DFT results

crystal & space group & system & experimental value & method & calculated electronic band gap [eV] \\
\hline
MoO3 & P6_3 & biaxially strained by -2.4% in the (10-10) plane & unstrained MoO3 (Pnma): band gap = 2.9 eV (direct) & DFT (LDA) & 2.14 \\
ordered GaP0.5As0.5 & Pmn2_1 & same cell size and shape as In2PAs & unstrained GaP0.5As0.5 (alloy, F-43m): band gap = 2.05 eV & r2SCAN+D4+SOC & 0.00 \\
InAlPSb & R3m & -1.2% uniaxial strain along [1-100] & - & hybrid DFT (HSE06) & 0.20 \\
Pt4Au & C2/m & - & - & optB88-vdW & 0.00 \\
Ba4CaTe5 & I4/mmm & +2.4% biaxial strain in the (110) plane & - & PBE0 & 2.97 \\
Ba4BiAsO8 & Cmmm & under uniaxial strain of -0.75% in the [100] direction & - & HISS+SOC & 3.06 \\
LaAgSi2 & Cmcm & - & - & HSE12s & 0.00 \\
TiNbGaC & P6_3mc & - & - & hybrid DFT (HSE06) & 0.00 \\
β-MoSi2 & P6222 & - & - & hybrid DFT (HSE06) & 0.56 \\
Nb3W2Mo4 & P-3m1 & - & - & DFT (PBEsol) & 0.00 \\
CsKPbF6 & P3m1 & - & - & hybrid DFT (HSE06) & 5.65 \\
MgSiO3 post-perovskite & Cmcm & - & MgSiO3 (enstatite, Pbca): band gap = 8.8 eV (300 K, normal-incidence specular reflectance) & evGW@r2SCAN & 8.68 \\